CCl2F2 (Fdd2, #43), (1 1 1)-oriented surface by r²SCAN+rVV10 → surface energy γ 0.09 J m-2
ScSe5 (Cmcm, #63), (0 1 0)-oriented surface by LDA → surface energy γ 0.09 J m-2